Computed values

## Cr3VO8H (space group Pm)
r²SCAN results
net moment: 0.62 μB per atom

## Zn3Ir2 (space group R-3m)
r²SCAN results
net moment: 0.00 μB per atom